{"compound": "V_O–H complex near the a-Al2O3/β-Ga2O3(-201) interface", "system": "5.0 Å into the amorphous Al2O3 from interface 1", "method": "TASK", "remark": "one site in one model; shallow levels aren't counted; the passivant doesn't stay bonded at the defect", "equilibrium charge state for EF at EV of β-Ga2O3 [e]": 3, "stable defect charge with Fermi energy at the conduction band bottom of β-Ga2O3 [e]": 1}
{"compound": "oxygen vacancy near the a-SiO2/β-Ga2O3(-201) interface", "system": "5.7 Å into the amorphous SiO2 from interface 1, at a site bonded to 2 Si", "method": "TASK", "remark": "one site in one model; shallow levels aren't counted", "equilibrium charge state for EF at EV of β-Ga2O3 [e]": 2, "stable defect charge with Fermi energy at the conduction band bottom of β-Ga2O3 [e]": 0.00}